First-principles data

HSE06 predicts that LaAlGe (lanthanum aluminum germanide) (P6/mmm, no. 191) has a DOS within ~0.2 eV of EF of 0.249 states/eV per atom.
PBEsol gives Ta₅Fe intermetallic (P4/mmm, no. 123) (-1.2% (100) biaxial strain) (remark: without LO-TO splitting) a highest phonon wavenumber at q = 0 (without LO–TO splitting) of 233 1/cm.
r2SCAN gives NaAgBr₂ (sodium silver bromide) (R-3m, no. 166) a calculated lowest direct bandgap of 2.917 eV.
HSE06 gives MgCd3Hg2S6 (P3m1) a mass per unit volume of 5.246 g/cc, a mean NN distance of 2.527 Å, a lattice constant a of 4.155 Å, a unit-cell edge length c of 20.22 Å and a mean bond length between the S site and its 4 nearest neighbours of 2.539 Å.
Stillinger-Weber (force field) predicts that Cd₅S₃Te₂ (I-4m2, no. 119) (uniaxial ε_[001] = -2.25%, ε⊥ = 0) has a strain energy of 3.915 meV per atom and a stress along the uniaxial loading direction (positive for tension) of -2.001 GPa.
r2SCAN predicts that Al₄GaN₂P₃ (I-4m2, no. 119) (+1.6% (001) biaxial strain) (remark: without LO-TO splitting) has a highest phonon wavenumber at q = 0 (without LO–TO splitting) of 597 1/cm.
MACE-MPA-0 (machine-learned potential) predicts that EuAg₅ intermetallic (F-43m, no. 216) has a formation energy per atom of -0.18 eV/atom.
DD-RSH-CAM gives Mg₆O₃SSe₂ (P1, no. 1) (+3% (100) biaxial strain) a calculated band-gap energy of 3.34 eV.